Task: estimate the r²SCAN+D3(BJ) result for a two-dimensional crystal of Hf4 S8 Se2 V1 (#8) (1-layer-thick film).
Answer: mean distance to the nearest neighbour 2.494 Å, height between the outermost atoms 3.230 Å, lattice constant a 3.628 Å and lattice constant b 31.04 Å